Simulation summary

a rearranged form of bare monoclinic HfO2(001), after replacing 2.8 O per nm² by 2 F each, 1.05 nm² cell by HSE06//r2SCAN+rVV10 -> E$_{VBM}$ − E$_{vac}$ for the upper half of the slab -8.69 eV, conduction band minimum of the slab's upper half relative to vacuum -2.69 eV